Computed values

According to r²SCAN on r²SCAN+rVV10 geometries, an F atom (in F2Ge; bonded to Ge; one of 2 alike) of the adsorbed product of the step O-H* + O-GeF3* → (O)2GeF2* + HF (earlier: GeF4 binds at O-H and loses F as HF) on a-SiO$_2$ (4.1 OH/nm²) (coverage 0.69 per nm²) (remark: one small patch, and a learned potential made the glass; the surface is metastable, as it has a lower form; the product may have lower forms) has a Bader effective charge of fluorine in the ground state of -0.67 e, an atoms-in-molecules (AIM) charge on F with the core vacancy present and its charge counted of 0.07 e, a screening electrons gained by the adsorbate with the core hole (Bader count, which overstates charge transfer) of 0.27 and a CLS_max − CLS_min for F 1s over like atoms (initial state) of 0.18 eV.
According to r²SCAN+rVV10, a Zr atom (in C9H17N2Zr; bonded to 2 N and 5 C, and to 2 O of the surface) of the adsorbed product of the step O-H* + ZrCp(NMe2)3 → O-Zr(C5H5)(NMe2)2* + HNMe2 on hydroxylated wurtzite ZnO(0001), with 5.6 bridging OH per nm² (coverage 0.92 per nm²) (remark: the slab has an unscreened polarization field; the product may have lower forms) has a vertical offset Δz from the highest non-H atom of the pre-adsorption surface of 1.6 Å.
At the LAK with a full core hole on r²SCAN geometries level, an O atom (neighbours Ga at 1.83 Å (which has 4 O), Zn at 1.94 Å (4 O), In at 2.35 Å (6 O), In at 2.50 Å (6 O); 2.53 Å from the defect) at an O vacancy (charge +2; the missing O was bonded to 2 In and 1 Ga; nearest metals Ga at 2.3 Å, In at 2.5 Å, In at 2.6 Å, Zn at 2.9 Å and In at 3.1 Å) in amorphous In-Ga-Zn-O (In:Ga:Zn = 3:2:1) (remark: such values missed their lab check; a learned potential made the glass) shows a chemical shift of the O K absorption edge onset vs. the same atom with the defect absent of -0.09 eV and a change in oxygen K-edge X-ray absorption centroid energy from that of the same atom without the defect of -0.17 eV.
At the harmonic transition-state theory on optB88-vdW//rev-vdW-DF2 level, the surface reaction cyclo[C(CH$_2$)CCCHCH]* -> cyclo[C(CH)CCCHCH]* + H* on the (110) face of D0₂₃ ZrAl$_3$, Al-terminated (remark: the same calculation in rev-vdW-DF2 missed its lab check on barriers) shows a log10 of the rate constant of the forward reaction in s⁻¹ at 200 °C of -0.5, a log10 of the rate constant of the forward reaction in s⁻¹ at 300 °C of 1.9, a log10 of the rate constant of the forward reaction in s⁻¹ at 400 °C of 3.6 and a log₁₀(k_−1/s⁻¹), reverse step, per site with θ = 1 for each reacting adsorbate, T = 300 °C of 2.6.
According to r²SCAN + harmonic transition-state theory, interstitial helium (He$_\text{i}$) diffusion in hexagonal TaN [P-62m] (in the fastest direction, along [001]) (remark: not checked against measurements; most of the impurity would be trapped at vacancies, so a measured diffusivity would be lower) has a base-10 logarithm of the diffusivity D (m²/s) at 100 °C of -9.2, a base-10 logarithm of the diffusivity D (m²/s) at 400 °C of -8.1, a base-10 logarithm of the diffusivity D (m²/s) at 800 °C of -7.6, an Arrhenius activation energy E$_a$ of diffusion at 400 °C of 0.17 eV and a log₁₀[D₀/(m² s⁻¹)] at 400 °C of -6.8.
At the HSE06 on r²SCAN+rVV10 geometries level, tetragonal ZrO$_2$:Al,V (P42/nmc, 3.12% Al and 3.12% V relative to all cations) (stress-free, one quasi-random Zr30AlVO64 cell) (remark: not checked against measurements) shows a calculated band gap (counting any defect levels) of 3.89 eV.
According to r²SCAN, an O atom (bonded to 2 Ga and 1 Zn; 2.64 Å from the defect) at an O vacancy (charge +2; the missing O was bonded to 2 Ga and 1 Zn; nearest metals Ga at 1.7 Å, Ga at 2.0 Å, Zn at 2.3 Å, Ga at 2.6 Å and Ga at 2.7 Å) in Ga-Zn-O in the amorphous phase (Ga:Zn at. ratio 1:1) (remark: such values missed their lab check; a learned potential made the glass) has a C_Q(¹⁷O) of 5.70 MHz and an EFG asymmetry parameter η of 0.27.
According to GGA-PBEsol, the band of the O-H stretch of hydrogen-bonded OH bonded to two Al (the lower in wavenumber of 2 such; one mode per cell) at the reacting site before the step O-SiMe3* + Al2Me6 → O-Al2Me5* + SiMe4 (earlier: SiMe3(NMe2) binds at O-H and loses NMe2 as HNMe2) on (0001)-oriented α-Al$_2$O$_3$ with a hydroxylated surface (15.3 bridging OH sites/nm²) (1.4 nm² cell) (remark: such values missed their lab check in r2SCAN+rVV10) has a harmonic frequency of 3423 1/cm.